gaseous AlCl3(NH3), name: amminetrichloroaluminium by G0W0@ωB97X-D3(BJ)//ωB97X-D3(BJ) (remark: not checked against measurements) → binding energy of occupied level 2, counted from the highest, with levels of like energy grouped 11.6 eV, binding energy of occupied level 3, counted from the highest, with levels of like energy grouped 11.9 eV, binding energy of occupied level 4, counted from the highest, with levels of like energy grouped 11.9 eV, binding energy of occupied level 5, counted from the highest, with levels of like energy grouped 13.1 eV, binding energy of occupied level 6, counted from the highest, with levels of like energy grouped 14.1 eV, binding energy of occupied level 7, counted from the highest, with levels of like energy grouped 16.6 eV
gaseous SbO2(OH), name: hydroxodioxoantimony by G0W0@ωB97X-D3(BJ)//ωB97X-D3(BJ) (remark: not checked against measurements) → binding energy of occupied level 2, counted from the highest, with levels of like energy grouped 11.9 eV, binding energy of occupied level 3, counted from the highest, with levels of like energy grouped 12.6 eV, binding energy of occupied level 4, counted from the highest, with levels of like energy grouped 13.3 eV, binding energy of occupied level 5, counted from the highest, with levels of like energy grouped 14.2 eV, binding energy of occupied level 6, counted from the highest, with levels of like energy grouped 14.5 eV, binding energy of occupied level 7, counted from the highest, with levels of like energy grouped 16.6 eV
gaseous ZnCl2(AsH3), name: (arsine)dichlorozinc by G0W0@ωB97X-D3(BJ)//ωB97X-D3(BJ) (remark: not checked against measurements) → binding energy of occupied level 2, counted from the highest, with levels of like energy grouped 11.0 eV, binding energy of occupied level 3, counted from the highest, with levels of like energy grouped 11.4 eV, binding energy of occupied level 4, counted from the highest, with levels of like energy grouped 12.0 eV, binding energy of occupied level 5, counted from the highest, with levels of like energy grouped 13.8 eV, binding energy of occupied level 6, counted from the highest, with levels of like energy grouped 14.8 eV, binding energy of occupied level 7, counted from the highest, with levels of like energy grouped 17.8 eV
gaseous SnH2(NH2)2, name: diamidodihydridotin by G0W0@ωB97X-D3(BJ)//ωB97X-D3(BJ) (remark: not checked against measurements) → binding energy of occupied level 2, counted from the highest, with levels of like energy grouped 10.5 eV, binding energy of occupied level 3, counted from the highest, with levels of like energy grouped 12.0 eV, binding energy of occupied level 4, counted from the highest, with levels of like energy grouped 12.1 eV, binding energy of occupied level 5, counted from the highest, with levels of like energy grouped 13.4 eV, binding energy of occupied level 6, counted from the highest, with levels of like energy grouped 16.2 eV, binding energy of occupied level 7, counted from the highest, with levels of like energy grouped 17.1 eV